Simulation summary

Sc3ReO (space group #12); r²SCAN, from the optical spectrum; Drude plasma frequency: 2.54 eV
La4Se7S (space group #1); DFT (r2SCAN); heat of formation: -2.0 eV/atom
Tl2BiSbTe4 (space group #10); AMSET without the carriers' screening of phonons (r²SCAN's bands fitted to HSE06's, with spin-orbit coupling); inverse hole lifetime due to polar phonons in the impurity-free crystal at 900 K: 122.0 per ps
Ga5As3S3 (space group #8); a fit to the RPA's screening (on r²SCAN's bands); screening parameter: 1.22 Å⁻¹
CdSbAs (space group #160); DFT (r2SCAN); ω_p,mid/ω_p,max (principal values): 0.88; flat-surface solar absorptance: 32 %; visible light transmittance of a film 10 nm thick: 21 %; plasmonic FOM (−Re ε/Im ε) at 633 nm: 0.48; optical reflectivity at a wavelength of 633 nm: 68 %; 633 nm reflectivity contrast between light polarizations: 6 points
Hf2TaSi2 (space group P4/mbm); DFT (r2SCAN); cell volume per atom: 17 Å³ per atom
Y2SeCl2 (space group #166); r²SCAN+D4; shear elastic modulus: 11 GPa; modulus of elasticity in tension: 28 GPa
Ca2SnO4 (space group #55); DD-RSH-CAM with spin-orbit coupling; calculated electronic band gap: 5.8 eV; vs experimental value: band gap 5.05 eV
(021) Sc5Se3 surface (space group #62); DFT (r2SCAN); surface energy σ: 0.8 J/m²
FeTi2(PO4)3 (space group #167); r²SCAN+U (remark: the magnetic order is undecided); net magnetization: 0.3 μ_B/atom
Li3MgNi4O8 (space group #166); DFT (r2SCAN) (remark: only rough, in a semimetal); ω_p,mid/ω_p,max (principal values): 0.92
Nb4CoSi (space group #124); DFT (PBEsol); shear elastic modulus: 106 GPa; modulus of elasticity in tension: 270 GPa
CaBi2 (space group Cmcm); r²SCAN+rVV10, for its lowest face; surface energy γ: 0.54 J/m²; Φ: 3.56 eV
Cu2ZnSiTeS3 (space group #8); hybrid DFT (HSE06); calculated electronic band gap: 1.9 eV
TaSbO4 (space group Pnna); r²SCANh; net magnetization: 0.0 μ_B/atom
Y3VO6 (space group #148); r²SCAN+U+rVV10; heat of formation: -3.6 eV/atom
Cs5Ga3Se7 (space group #12); r²SCAN+rVV10; calculated min. direct gap: 2.62 eV
Ti3ZnN (space group Cmcm); DFT (r2SCAN); shear elastic modulus: 106 GPa; modulus of elasticity in tension: 262 GPa
Cu5O2(AsO4)2 (space group #2); r²SCAN+U, at 300 K with vibrations; atomic volume at room temperature with phonon contributions (r2SCAN+U): 11.71 Å³ per atom
AgCd5 (space group Cm); linear response in PBEsol; electron-phonon coupling constant λ: 0.25
Sc3In2Se6 (space group #12); r²SCAN+rVV10; D_calc: 5.02 g/cc; energy above the convex hull of competing phases: 70 meV per atom; E_coh: 4.56 eV/atom; total DOS at the Fermi energy: 0.30 per eV per atom
monoclinic ScOF (space group P21/c); DFT (r2SCAN); heat of formation: -4.1 eV/atom
PtZnGe (space group #62); Meep, on r²SCAN; polarization extinction ratio (PER) of the wire grid at 365 nm: 32.9 dB; WGP transmission T (λ = 365 nm): 65 %
(114) Sr2ZrPt7Ge3 surface (space group #119); DFT (r2SCAN); surface energy σ: 1.3 J/m²